Simulation summary

formula & symmetry & system & theory & result \\
\hline
ScHf5N5 & P-1 & - & BEEF-vdW & density of states within about 0.4 eV of the Fermi energy 0.333 states/eV per atom \\
cubic CrMnRuSb (chromium manganese ruthenium antimonide) & F$\bar{4}$3m & neutral Mn-on-Sb antisite defect (MnSb), 32-atom host supercell & HSE & density of states within about 0.4 eV of the Fermi energy 0.230 states/eV per atom; spin polarization near the Fermi level 34.46 %; net μ$_{spin}$ per cell 67.15 Bohr magnetons; max. atomic spin moment m$_s$ 4.373 Bohr magnetons \\